Calculated properties

gas-phase dissociative ionization e⁻ + SiMe3(iPr) → SiMe3 + iPr⁺ + 2 e⁻ by B2GP-PLYP-D3(BJ)//ωB97X-D3(BJ) (remark: not checked against measurements) => thermochemical threshold at 0 K 10.87 eV
a free-standing (001) film of 6 cation layers cut from non-polar orthorhombic (Pbcn) ZrO2, indexed on a 5.0 × 5.6 × 5.2 Å cell, with 2 H2O taken up on each face per 28 Å² cell by one-shot HSE06 on r2SCAN+rVV10 orbitals and geometries (remark: this method missed its lab check; the Pbcn crystal isn't quite a minimum; it may have no barrier to the lower form; sensitive to the arrangement of H; only metastable; the k-mesh can miss a band edge) => ionization energy from the bulk VBM averaged over both surfaces 7.62 eV